* antifluorite Li2S (space group Fm-3m), (110) surface, 6.1 Å film: DFT-HSE06 calculated minimum direct energy gap 4.313 eV
* YScInN3, (010) film, about 7 Å thick (on the ordered crystal's own axes), with Ga for the outermost Y: DFT-PBE calculated minimum direct energy gap 0.530 eV
* rutile GeO₂ (space group No. 136), (110) face, 9.4 Å film: HSE06@PBE calculated minimum direct energy gap 2.920 eV [lab value: bulk GeO2 (rutile, P42/mnm): band gap 4.68 eV]
* Fe2SbAsS2 (space group Pc), (010) surface, 11.6 Å film: DFT-PBE (remark: doubtful) calculated minimum direct energy gap 0.356 eV